Computed values

InI (Cmcm)
functional: r2SCAN+rVV10
mean Bader charge (In): 0.60 e
mean Bader charge (I): -0.60 e

NiCaGeSi (Cmcm)
functional: r2SCAN meta-GGA
mean Bader charge (Ca): 1.38 e
mean Bader charge (Ni): -0.80 e
mean Bader charge (Ge): -0.70 e
mean Bader charge (Si): 0.12 e

Sn4OS3 (Pmn2_1)
functional: r2SCAN+rVV10
mean Bader charge (Sn): 1.08 e
mean Bader charge (O): -1.31 e
mean Bader charge (S): -1.01 e

Bi2CoLa5 (Pbam)
functional: r2SCAN+rVV10
mean Bader charge (La): 1.05 e
mean Bader charge (Co): -1.84 e
mean Bader charge (Bi): -1.69 e

Na2K2F5 (C2/m)
functional: r2SCAN meta-GGA
mean Bader charge (K): 0.88 e
mean Bader charge (Na): 0.90 e
mean Bader charge (F): -0.71 e

Cu2YKP2 (P-3m1)
functional: r2SCAN meta-GGA
mean Bader charge (K): 0.76 e
mean Bader charge (Y): 1.82 e
mean Bader charge (Cu): -0.02 e
mean Bader charge (P): -1.27 e

BaAg2SiTeS3 (P1)
functional: r2SCAN+rVV10
mean Bader charge (Ag): 0.31 e
mean Bader charge (Ba): 1.50 e
mean Bader charge (Si): 2.34 e
mean Bader charge (Te): -0.69 e
mean Bader charge (S): -1.26 e

RbVF4·2H2O (C2/c)
functional: r2SCAN+U
mean Bader charge (Rb): 0.92 e
mean Bader charge (V): 2.10 e
mean Bader charge (O): -1.29 e
mean Bader charge (H): 0.66 e
mean Bader charge (F): -0.77 e

Ti2PS10 (P2_12_12)
functional: r2SCAN+rVV10
mean Bader charge (Ti): 1.77 e
mean Bader charge (P): 1.60 e
mean Bader charge (S): -0.51 e

FeNi3 (R-3m)
functional: r2SCAN meta-GGA
mean Bader charge (Fe): 0.23 e
mean Bader charge (Ni): -0.08 e

Sr2I3Cl (C2/m)
functional: r2SCAN+rVV10
mean Bader charge (Sr): 1.57 e
mean Bader charge (I): -0.76 e
mean Bader charge (Cl): -0.85 e

ULi2I6 (P-31c)
functional: r2SCAN+rVV10
mean Bader charge (Li): 0.91 e
mean Bader charge (U): 2.00 e
mean Bader charge (I): -0.64 e

AlMg11Y (C2/m)
functional: r2SCAN meta-GGA
mean Bader charge (Y): 1.34 e
mean Bader charge (Mg): 0.80 e
mean Bader charge (Al): -5.32 e

CuLa5S8 (I-4)
functional: r2SCAN meta-GGA
mean Bader charge (La): 1.90 e
mean Bader charge (Cu): 0.59 e
mean Bader charge (S): -1.26 e

C24H34Cl4N2O4Ti (P-1)
functional: r2SCAN+rVV10
mean Bader charge (N): -1.27 e
mean Bader charge (H): 0.08 e
mean Bader charge (Ti): 2.21 e
mean Bader charge (C): 0.21 e
mean Bader charge (O): -1.19 e
mean Bader charge (Cl): -0.66 e

FeV3 (P4/mmm)
functional: r2SCAN meta-GGA
mean Bader charge (V): 0.36 e
mean Bader charge (Fe): -1.09 e

GaCoPt2 (I4/mmm)
functional: r2SCAN meta-GGA
mean Bader charge (Pt): -0.69 e
mean Bader charge (Co): 0.54 e
mean Bader charge (Ga): 0.84 e

Ba2Ir3O10 (C2/m)
functional: r2SCAN meta-GGA
mean Bader charge (Ba): 1.66 e
mean Bader charge (Ir): 2.11 e
mean Bader charge (O): -0.97 e

ZnNaRbBr4 (P2_1/m)
functional: r2SCAN+rVV10
mean Bader charge (Rb): 0.86 e
mean Bader charge (Na): 0.89 e
mean Bader charge (Zn): 1.00 e
mean Bader charge (Br): -0.69 e

C7H9Cl2GaN (C2/m)
functional: r2SCAN+rVV10
mean Bader charge (N): -1.41 e
mean Bader charge (H): 0.07 e
mean Bader charge (Ga): 1.15 e
mean Bader charge (C): 0.14 e
mean Bader charge (Cl): -0.64 e

Au2PdZr (Pmmn)
functional: r2SCAN meta-GGA
mean Bader charge (Zr): 1.87 e
mean Bader charge (Pd): -0.49 e
mean Bader charge (Au): -0.69 e

GaNiS2 (P-4m2)
functional: r2SCAN meta-GGA
mean Bader charge (Ni): 0.54 e
mean Bader charge (Ga): 1.25 e
mean Bader charge (S): -0.90 e

AuCu2Ge (Pnma)
functional: r2SCAN meta-GGA
mean Bader charge (Cu): 0.15 e
mean Bader charge (Au): -0.52 e
mean Bader charge (Ge): 0.21 e

AlCu3Sr2Ge4 (P-4m2)
functional: r2SCAN meta-GGA
mean Bader charge (Sr): 1.37 e
mean Bader charge (Cu): -0.26 e
mean Bader charge (Al): 1.63 e
mean Bader charge (Ge): -0.90 e

PtCo3 (I4/mmm)
functional: r2SCAN meta-GGA
mean Bader charge (Co): 0.32 e
mean Bader charge (Pt): -0.95 e

NbMgTeO6 (P-31c)
functional: r2SCAN meta-GGA
mean Bader charge (Mg): 1.79 e
mean Bader charge (Nb): 2.77 e
mean Bader charge (Te): 2.95 e
mean Bader charge (O): -1.25 e

Sn2ZnCdCu4S8 (P-42m)
functional: r2SCAN meta-GGA
mean Bader charge (Cu): 0.54 e
mean Bader charge (Cd): 0.91 e
mean Bader charge (Zn): 0.95 e
mean Bader charge (Sn): 1.52 e
mean Bader charge (S): -0.88 e

Ir2V2La (I4/mmm)
functional: r2SCAN meta-GGA
mean Bader charge (La): 1.53 e
mean Bader charge (V): 1.07 e
mean Bader charge (Ir): -1.83 e

Sn2Rh2Hf (Pmmn)
functional: r2SCAN meta-GGA
mean Bader charge (Hf): 1.71 e
mean Bader charge (Rh): -1.16 e
mean Bader charge (Sn): 0.31 e

Ca3Li4Si2N6 (C2/m)
functional: r2SCAN meta-GGA
mean Bader charge (Li): 0.86 e
mean Bader charge (Ca): 1.47 e
mean Bader charge (Si): 3.09 e
mean Bader charge (N): -2.34 e

CaN6 (Fddd)
functional: r2SCAN meta-GGA
mean Bader charge (Ca): 1.65 e
mean Bader charge (N): -0.27 e

RbP7 (Pbcm)
functional: r2SCAN+rVV10
mean Bader charge (Rb): 0.83 e
mean Bader charge (P): -0.12 e